Computed values

Calculations on a (110) slab of Ta2V3CN4 (#139) (4.2-Å-thick slab) with GGA-PBE yield a density of states within about 0.2 eV of the Fermi level of 0.725 states/eV per atom. Calculations on the (110) surface of CoNiGeSi (Pmm2) (8.9 Å film) with LDA yield a density of states within about 0.2 eV of the Fermi level of 0.640 states/eV per atom. With PBE+D3(BJ), we obtain for a freestanding sheet of FeS (#129) (number of layers: 2) (remark: doubtful) a density of states within about 0.2 eV of the Fermi level of 0.527 states/eV per atom. With GGA-PBE, we obtain for a (001) slab of fcc Ti (10.3-Å-thick slab) a density of states within about 0.2 eV of the Fermi level of 1.978 states/eV per atom. With r2SCAN+rVV10, we obtain for the (001) surface of K (Im-3m) (15.6 Å film) (remark: doubtful: the k-mesh, or the interpolation on it, may be too coarse) a density of states within about 0.2 eV of the Fermi level of 0.909 states/eV per atom. Calculations on a thin (001)-oriented layer of Si (≈10 Å thick, Si → Pb substitution at the outermost Si sites) with r²SCAN (remark: doubtful) yield a density of states within about 0.2 eV of the Fermi level of 0.308 states/eV per atom. With PBE+SOC, we obtain for a (100) slab of Nb2GeSe (#44) (3.4-Å-thick slab) a density of states within about 0.2 eV of the Fermi level of 1.013 states/eV per atom. Calculations on VTiO4 (#65) with GGA-PBE yield a density of states within about 0.2 eV of the Fermi level of 0.487 states/eV per atom, a spin polarisation near the Fermi level of 99.64 % and a largest spin moment on one atom of 0.953 μB. Calculations on a (001) slab of PtSn4-type IrSn4 (12.6-Å-thick slab) with GGA-PBEsol yield a density of states within about 0.2 eV of the Fermi level of 0.591 states/eV per atom. Calculations on a (110) slab of L21 MnNi2Sb (4.2-Å-thick slab) with r²SCAN yield a density of states within about 0.2 eV of the Fermi level of 0.611 states/eV per atom, a spin polarisation near the Fermi level of -50.72 % and a largest spin moment on one atom of 4.056 μB. With PBE+D3(BJ), we obtain for BiTaSe4 (#8) a density of states within about 0.2 eV of the Fermi level of 0.346 states/eV per atom. With r²SCAN, we obtain for a (110) slab of Ni3Sn4 (#12) (3.8-Å-thick slab) a density of states within about 0.2 eV of the Fermi level of 0.693 states/eV per atom. Calculations on the (110) surface of BaCuInH6 (F-43m) (10.8 Å film) with GGA-PBEsol yield a density of states within about 0.2 eV of the Fermi level of 0.168 states/eV per atom. Calculations on a (001) slab of CrB-type SrSi (6.1-Å-thick slab) with GGA-PBE yield a density of states within about 0.2 eV of the Fermi level of 1.085 states/eV per atom. With GGA-PBE, we obtain for the (001) surface of TiTe2 (Fd-3m) (10.8 Å film) (remark: doubtful) a density of states within about 0.2 eV of the Fermi level of 0.303 states/eV per atom. With GGA-PBE, we obtain for the (10-10) surface of anti-CdI2-type Ti2O (P-3m1) (12.9 Å film) a density of states within about 0.2 eV of the Fermi level of 1.029 states/eV per atom.